substitutional nitrogen impurity (N_O) in amorphous InGaZnO₄ prepared by melt quenching at 3 K/ps, O site, original bond lengths Ga–O 1.85 Å, Zn–O 1.96 Å, In–O 2.16 and 2.38 Å / HSE06 (relaxed in HSE06) (remark: a learned potential made the glass; not checked against measurements, and a related check on crystals missed; one site in one model) / effective correlation energy U: -0.80 eV